Calculated properties

Si3H8 adsorbed on Co/Si-terminated CoSi(100) precovered with 2.6 acac per nm², 1.56 nm² cell, acac: acetylacetonate; rev-vdW-DF2 (remark: an adsorbate has partly split; it may split as it lands); shortest bond from adsorbate Si to surface Co: 2.27 Å; shortest bond from adsorbate H to surface Co: 1.52 Å; shortest bond from adsorbate Si to surface Si: 2.40 Å; longest Si-H bond length within the adsorbate: 1.91 Å; longest Si-Si bond length within the adsorbate: 2.67 Å